Relaxed structures from a DFT study of ZrN (Fm-3m); under a constant hydrostatic pressure of 8 GPa, in tension along [111]

They can include metastable forms, forms that only their symmetry keeps from distorting, and reference structures, such as a clean host or a free molecule. Many lattices were held, and may come from another functional.

The crystal (ZrN), relaxed in r2SCAN with its tensile strain held at 1% and its other strains free, under a hydrostatic pressure of 8 GPa:
{"group": "R-3m", "cell": {"a": 3.202, "c": 7.946}, "sites": [["N", "3b", 0, 0, 0.5], ["Zr", "3a", 0, 0, 0]]}

The crystal (ZrN), relaxed in r2SCAN with its tensile strain held at 2.5% and its other strains free, under a hydrostatic pressure of 8 GPa:
{"group": "R-3m", "cell": {"a": 3.188, "c": 8.064}, "sites": [["N", "3b", 0, 0, 0.5], ["Zr", "3a", 0, 0, 0]]}

The crystal (ZrN), relaxed in r2SCAN with its tensile strain held at 5% and its other strains free, under a hydrostatic pressure of 8 GPa:
{"group": "R-3m", "cell": {"a": 3.167, "c": 8.261}, "sites": [["N", "3b", 0, 0, 0.5], ["Zr", "3a", 0, 0, 0]]}

The crystal (ZrN), relaxed in r2SCAN with its tensile strain held at 7.5% and its other strains free, under a hydrostatic pressure of 8 GPa:
{"group": "R-3m", "cell": {"a": 3.146, "c": 8.458}, "sites": [["N", "3b", 0, 0, 0.5], ["Zr", "3a", 0, 0, 0]]}

The crystal (ZrN), relaxed in r2SCAN with its tensile strain held at 10% and its other strains free, under a hydrostatic pressure of 8 GPa:
{"group": "R-3m", "cell": {"a": 3.129, "c": 8.654}, "sites": [["N", "3b", 0, 0, 0.5], ["Zr", "3a", 0, 0, 0]]}

The crystal (ZrN), relaxed in r2SCAN with its tensile strain held at 12.5% and its other strains free, under a hydrostatic pressure of 8 GPa:
{"group": "R-3m", "cell": {"a": 3.113, "c": 8.851}, "sites": [["N", "3b", 0, 0, 0.5], ["Zr", "3a", 0, 0, 0]]}

The crystal (ZrN), relaxed in r2SCAN with its tensile strain held at 15% and its other strains free, under a hydrostatic pressure of 8 GPa:
{"group": "R-3m", "cell": {"a": 3.1, "c": 9.048}, "sites": [["N", "3b", 0, 0, 0.5], ["Zr", "3a", 0, 0, 0]]}

The crystal (ZrN), relaxed in r2SCAN with its tensile strain held at 17.5% and its other strains free, under a hydrostatic pressure of 8 GPa:
{"group": "R-3m", "cell": {"a": 3.089, "c": 9.244}, "sites": [["N", "3b", 0, 0, 0.5], ["Zr", "3a", 0, 0, 0]]}

The crystal (ZrN), relaxed in r2SCAN with its tensile strain held at 20% and its other strains free, under a hydrostatic pressure of 8 GPa:
{"group": "R-3m", "cell": {"a": 3.08, "c": 9.441}, "sites": [["N", "3b", 0, 0, 0.5], ["Zr", "3a", 0, 0, 0]]}

The crystal (ZrN), relaxed in r2SCAN with its tensile strain held at 22.5% and its other strains free, under a hydrostatic pressure of 8 GPa:
{"group": "R-3m", "cell": {"a": 3.072, "c": 9.638}, "sites": [["N", "3b", 0, 0, 0.5], ["Zr", "3a", 0, 0, 0]]}

The crystal (ZrN), relaxed in r2SCAN with its tensile strain held at 25% and its other strains free, under a hydrostatic pressure of 8 GPa:
{"group": "R-3m", "cell": {"a": 3.065, "c": 9.835}, "sites": [["N", "3b", 0, 0, 0.5], ["Zr", "3a", 0, 0, 0]]}

The crystal (ZrN), relaxed in r2SCAN with its tensile strain held at 27.5% and its other strains free, under a hydrostatic pressure of 8 GPa:
{"group": "R-3m", "cell": {"a": 3.06, "c": 10.031}, "sites": [["N", "3b", 0, 0, 0.5], ["Zr", "3a", 0, 0, 0]]}

The crystal (ZrN), relaxed in r2SCAN with its tensile strain held at 30% and its other strains free, under a hydrostatic pressure of 8 GPa:
{"group": "R-3m", "cell": {"a": 3.056, "c": 10.228}, "sites": [["N", "3b", 0, 0, 0.5], ["Zr", "3a", 0, 0, 0]]}

The crystal (ZrN), relaxed in r2SCAN with its tensile strain held at 32.5% and its other strains free, under a hydrostatic pressure of 8 GPa:
{"group": "R-3m", "cell": {"a": 3.052, "c": 10.425}, "sites": [["N", "3b", 0, 0, 0.5], ["Zr", "3a", 0, 0, 0]]}

The crystal (ZrN), relaxed in r2SCAN with its tensile strain held at 35% and its other strains free, under a hydrostatic pressure of 8 GPa:
{"group": "R-3m", "cell": {"a": 3.05, "c": 10.621}, "sites": [["N", "3b", 0, 0, 0.5], ["Zr", "3a", 0, 0, 0]]}

The crystal (ZrN), relaxed in r2SCAN with its tensile strain held at 37.5% and its other strains free, under a hydrostatic pressure of 8 GPa:
{"group": "R-3m", "cell": {"a": 3.049, "c": 10.818}, "sites": [["N", "3b", 0, 0, 0.5], ["Zr", "3a", 0, 0, 0]]}

The crystal (ZrN), relaxed in r2SCAN with its tensile strain held at 40% and its other strains free, under a hydrostatic pressure of 8 GPa:
{"group": "R-3m", "cell": {"a": 3.045, "c": 11.015}, "sites": [["N", "3b", 0, 0, 0.5], ["Zr", "3a", 0, 0, 0]]}

The crystal (ZrN), relaxed in r2SCAN with its tensile strain held at 45% and its other strains free, under a hydrostatic pressure of 8 GPa:
{"group": "R-3m", "cell": {"a": 3.027, "c": 11.408}, "sites": [["N", "3b", 0, 0, 0.5], ["Zr", "3a", 0, 0, 0]]}

The crystal (ZrN), relaxed in r2SCAN with its tensile strain held at 47.5% and its other strains free, under a hydrostatic pressure of 8 GPa:
{"group": "R-3m", "cell": {"a": 3.012, "c": 11.605}, "sites": [["N", "3b", 0, 0, 0.5], ["Zr", "3a", 0, 0, 0]]}

The crystal (ZrN), relaxed in r2SCAN with its tensile strain held at 42.5% and its other strains free, under a hydrostatic pressure of 8 GPa:
{"group": "R-3m", "cell": {"a": 3.036, "c": 11.211}, "sites": [["N", "3b", 0, 0, 0.5], ["Zr", "3a", 0, 0, 0]]}

The crystal (ZrN), relaxed in PBEsol with its tensile strain held at 1% and its other strains free, under a hydrostatic pressure of 8 GPa:
{"group": "R-3m", "cell": {"a": 3.18, "c": 7.891}, "sites": [["N", "3b", 0, 0, 0.5], ["Zr", "3a", 0, 0, 0]]}

The crystal (ZrN), relaxed in PBEsol with its tensile strain held at 2.5% and its other strains free, under a hydrostatic pressure of 8 GPa:
{"group": "R-3m", "cell": {"a": 3.165, "c": 8.008}, "sites": [["N", "3b", 0, 0, 0.5], ["Zr", "3a", 0, 0, 0]]}

The crystal (ZrN), relaxed in PBEsol with its tensile strain held at 5% and its other strains free, under a hydrostatic pressure of 8 GPa:
{"group": "R-3m", "cell": {"a": 3.143, "c": 8.204}, "sites": [["N", "3b", 0, 0, 0.5], ["Zr", "3a", 0, 0, 0]]}

The crystal (ZrN), relaxed in PBEsol with its tensile strain held at 7.5% and its other strains free, under a hydrostatic pressure of 8 GPa:
{"group": "R-3m", "cell": {"a": 3.123, "c": 8.399}, "sites": [["N", "3b", 0, 0, 0.5], ["Zr", "3a", 0, 0, 0]]}

The crystal (ZrN), relaxed in PBEsol with its tensile strain held at 10% and its other strains free, under a hydrostatic pressure of 8 GPa:
{"group": "R-3m", "cell": {"a": 3.105, "c": 8.594}, "sites": [["N", "3b", 0, 0, 0.5], ["Zr", "3a", 0, 0, 0]]}

The crystal (ZrN), relaxed in PBEsol with its tensile strain held at 12.5% and its other strains free, under a hydrostatic pressure of 8 GPa:
{"group": "R-3m", "cell": {"a": 3.088, "c": 8.79}, "sites": [["N", "3b", 0, 0, 0.5], ["Zr", "3a", 0, 0, 0]]}

The crystal (ZrN), relaxed in PBEsol with its tensile strain held at 15% and its other strains free, under a hydrostatic pressure of 8 GPa:
{"group": "R-3m", "cell": {"a": 3.075, "c": 8.985}, "sites": [["N", "3b", 0, 0, 0.5], ["Zr", "3a", 0, 0, 0]]}

The crystal (ZrN), relaxed in PBEsol with its tensile strain held at 17.5% and its other strains free, under a hydrostatic pressure of 8 GPa:
{"group": "R-3m", "cell": {"a": 3.064, "c": 9.18}, "sites": [["N", "3b", 0, 0, 0.5], ["Zr", "3a", 0, 0, 0]]}

The crystal (ZrN), relaxed in PBEsol with its tensile strain held at 20% and its other strains free, under a hydrostatic pressure of 8 GPa:
{"group": "R-3m", "cell": {"a": 3.053, "c": 9.376}, "sites": [["N", "3b", 0, 0, 0.5], ["Zr", "3a", 0, 0, 0]]}

The crystal (ZrN), relaxed in PBEsol with its tensile strain held at 22.5% and its other strains free, under a hydrostatic pressure of 8 GPa:
{"group": "R-3m", "cell": {"a": 3.044, "c": 9.571}, "sites": [["N", "3b", 0, 0, 0.5], ["Zr", "3a", 0, 0, 0]]}

The crystal (ZrN), relaxed in PBEsol with its tensile strain held at 25% and its other strains free, under a hydrostatic pressure of 8 GPa:
{"group": "R-3m", "cell": {"a": 3.037, "c": 9.766}, "sites": [["N", "3b", 0, 0, 0.5], ["Zr", "3a", 0, 0, 0]]}

The crystal (ZrN), relaxed in PBEsol with its tensile strain held at 27.5% and its other strains free, under a hydrostatic pressure of 8 GPa:
{"group": "R-3m", "cell": {"a": 3.03, "c": 9.962}, "sites": [["N", "3b", 0, 0, 0.5], ["Zr", "3a", 0, 0, 0]]}

The crystal (ZrN), relaxed in PBEsol with its tensile strain held at 30% and its other strains free, under a hydrostatic pressure of 8 GPa:
{"group": "R-3m", "cell": {"a": 3.024, "c": 10.157}, "sites": [["N", "3b", 0, 0, 0.5], ["Zr", "3a", 0, 0, 0]]}

The crystal (ZrN), relaxed in PBEsol with its tensile strain held at 32.5% and its other strains free, under a hydrostatic pressure of 8 GPa:
{"group": "R-3m", "cell": {"a": 3.02, "c": 10.352}, "sites": [["N", "3b", 0, 0, 0.5], ["Zr", "3a", 0, 0, 0]]}

The crystal (ZrN), relaxed in PBEsol with its tensile strain held at 35% and its other strains free, under a hydrostatic pressure of 8 GPa:
{"group": "R-3m", "cell": {"a": 3.017, "c": 10.548}, "sites": [["N", "3b", 0, 0, 0.5], ["Zr", "3a", 0, 0, 0]]}

The crystal (ZrN), relaxed in PBEsol with its tensile strain held at 37.5% and its other strains free, under a hydrostatic pressure of 8 GPa:
{"group": "R-3m", "cell": {"a": 3.012, "c": 10.743}, "sites": [["N", "3b", 0, 0, 0.5], ["Zr", "3a", 0, 0, 0]]}

The crystal (ZrN), relaxed in PBEsol with its tensile strain held at 40% and its other strains free, under a hydrostatic pressure of 8 GPa:
{"group": "R-3m", "cell": {"a": 3.005, "c": 10.938}, "sites": [["N", "3b", 0, 0, 0.5], ["Zr", "3a", 0, 0, 0]]}

The crystal (ZrN), relaxed in PBEsol with its tensile strain held at 45% and its other strains free, under a hydrostatic pressure of 8 GPa:
{"group": "R-3m", "cell": {"a": 2.985, "c": 11.329}, "sites": [["N", "3b", 0, 0, 0.5], ["Zr", "3a", 0, 0, 0]]}

The crystal (ZrN), relaxed in PBEsol with its tensile strain held at 47.5% and its other strains free, under a hydrostatic pressure of 8 GPa:
{"group": "R-3m", "cell": {"a": 2.964, "c": 11.524}, "sites": [["N", "3b", 0, 0, 0.5], ["Zr", "3a", 0, 0, 0]]}

The crystal (ZrN), relaxed in PBEsol with its tensile strain held at 42.5% and its other strains free, under a hydrostatic pressure of 8 GPa:
{"group": "R-3m", "cell": {"a": 2.995, "c": 11.134}, "sites": [["N", "3b", 0, 0, 0.5], ["Zr", "3a", 0, 0, 0]]}

The crystal (ZrN), relaxed in RPBE with its tensile strain held at 1% and its other strains free, under a hydrostatic pressure of 8 GPa:
{"group": "R-3m", "cell": {"a": 3.222, "c": 7.996}, "sites": [["N", "3b", 0, 0, 0.5], ["Zr", "3a", 0, 0, 0]]}

The crystal (ZrN), relaxed in RPBE with its tensile strain held at 2.5% and its other strains free, under a hydrostatic pressure of 8 GPa:
{"group": "R-3m", "cell": {"a": 3.208, "c": 8.114}, "sites": [["N", "3b", 0, 0, 0.5], ["Zr", "3a", 0, 0, 0]]}

The crystal (ZrN), relaxed in RPBE with its tensile strain held at 5% and its other strains free, under a hydrostatic pressure of 8 GPa:
{"group": "R-3m", "cell": {"a": 3.186, "c": 8.312}, "sites": [["N", "3b", 0, 0, 0.5], ["Zr", "3a", 0, 0, 0]]}

The crystal (ZrN), relaxed in RPBE with its tensile strain held at 7.5% and its other strains free, under a hydrostatic pressure of 8 GPa:
{"group": "R-3m", "cell": {"a": 3.166, "c": 8.51}, "sites": [["N", "3b", 0, 0, 0.5], ["Zr", "3a", 0, 0, 0]]}

The crystal (ZrN), relaxed in RPBE with its tensile strain held at 10% and its other strains free, under a hydrostatic pressure of 8 GPa:
{"group": "R-3m", "cell": {"a": 3.15, "c": 8.708}, "sites": [["N", "3b", 0, 0, 0.5], ["Zr", "3a", 0, 0, 0]]}

The crystal (ZrN), relaxed in RPBE with its tensile strain held at 12.5% and its other strains free, under a hydrostatic pressure of 8 GPa:
{"group": "R-3m", "cell": {"a": 3.134, "c": 8.906}, "sites": [["N", "3b", 0, 0, 0.5], ["Zr", "3a", 0, 0, 0]]}

The crystal (ZrN), relaxed in RPBE with its tensile strain held at 15% and its other strains free, under a hydrostatic pressure of 8 GPa:
{"group": "R-3m", "cell": {"a": 3.121, "c": 9.104}, "sites": [["N", "3b", 0, 0, 0.5], ["Zr", "3a", 0, 0, 0]]}

The crystal (ZrN), relaxed in RPBE with its tensile strain held at 17.5% and its other strains free, under a hydrostatic pressure of 8 GPa:
{"group": "R-3m", "cell": {"a": 3.111, "c": 9.302}, "sites": [["N", "3b", 0, 0, 0.5], ["Zr", "3a", 0, 0, 0]]}

The crystal (ZrN), relaxed in RPBE with its tensile strain held at 20% and its other strains free, under a hydrostatic pressure of 8 GPa:
{"group": "R-3m", "cell": {"a": 3.102, "c": 9.5}, "sites": [["N", "3b", 0, 0, 0.5], ["Zr", "3a", 0, 0, 0]]}

The crystal (ZrN), relaxed in RPBE with its tensile strain held at 22.5% and its other strains free, under a hydrostatic pressure of 8 GPa:
{"group": "R-3m", "cell": {"a": 3.094, "c": 9.698}, "sites": [["N", "3b", 0, 0, 0.5], ["Zr", "3a", 0, 0, 0]]}

The crystal (ZrN), relaxed in RPBE with its tensile strain held at 25% and its other strains free, under a hydrostatic pressure of 8 GPa:
{"group": "R-3m", "cell": {"a": 3.088, "c": 9.896}, "sites": [["N", "3b", 0, 0, 0.5], ["Zr", "3a", 0, 0, 0]]}

The crystal (ZrN), relaxed in RPBE with its tensile strain held at 27.5% and its other strains free, under a hydrostatic pressure of 8 GPa:
{"group": "R-3m", "cell": {"a": 3.083, "c": 10.094}, "sites": [["N", "3b", 0, 0, 0.5], ["Zr", "3a", 0, 0, 0]]}

The crystal (ZrN), relaxed in RPBE with its tensile strain held at 30% and its other strains free, under a hydrostatic pressure of 8 GPa:
{"group": "R-3m", "cell": {"a": 3.079, "c": 10.292}, "sites": [["N", "3b", 0, 0, 0.5], ["Zr", "3a", 0, 0, 0]]}

The crystal (ZrN), relaxed in RPBE with its tensile strain held at 32.5% and its other strains free, under a hydrostatic pressure of 8 GPa:
{"group": "R-3m", "cell": {"a": 3.076, "c": 10.489}, "sites": [["N", "3b", 0, 0, 0.5], ["Zr", "3a", 0, 0, 0]]}

The crystal (ZrN), relaxed in RPBE with its tensile strain held at 35% and its other strains free, under a hydrostatic pressure of 8 GPa:
{"group": "R-3m", "cell": {"a": 3.074, "c": 10.687}, "sites": [["N", "3b", 0, 0, 0.5], ["Zr", "3a", 0, 0, 0]]}

The crystal (ZrN), relaxed in RPBE with its tensile strain held at 37.5% and its other strains free, under a hydrostatic pressure of 8 GPa:
{"group": "R-3m", "cell": {"a": 3.072, "c": 10.885}, "sites": [["N", "3b", 0, 0, 0.5], ["Zr", "3a", 0, 0, 0]]}

The crystal (ZrN), relaxed in RPBE with its tensile strain held at 40% and its other strains free, under a hydrostatic pressure of 8 GPa:
{"group": "R-3m", "cell": {"a": 3.067, "c": 11.083}, "sites": [["N", "3b", 0, 0, 0.5], ["Zr", "3a", 0, 0, 0]]}

The crystal (ZrN), relaxed in RPBE with its tensile strain held at 45% and its other strains free, under a hydrostatic pressure of 8 GPa:
{"group": "R-3m", "cell": {"a": 3.051, "c": 11.479}, "sites": [["N", "3b", 0, 0, 0.5], ["Zr", "3a", 0, 0, 0]]}

The crystal (ZrN), relaxed in RPBE with its tensile strain held at 47.5% and its other strains free, under a hydrostatic pressure of 8 GPa:
{"group": "R-3m", "cell": {"a": 3.035, "c": 11.677}, "sites": [["N", "3b", 0, 0, 0.5], ["Zr", "3a", 0, 0, 0]]}

The crystal (ZrN), relaxed in RPBE with its tensile strain held at 42.5% and its other strains free, under a hydrostatic pressure of 8 GPa:
{"group": "R-3m", "cell": {"a": 3.059, "c": 11.281}, "sites": [["N", "3b", 0, 0, 0.5], ["Zr", "3a", 0, 0, 0]]}
